| Crystal | Symmetry | Case | Theory | Average volume per atom [Å3/atom] |
|---|---|---|---|---|
| monoclinic HfNbNO₃ | No. 4 | -1% biaxial strain in the (001) plane | SevenNet-l3i5 (machine-learned potential) | 11 |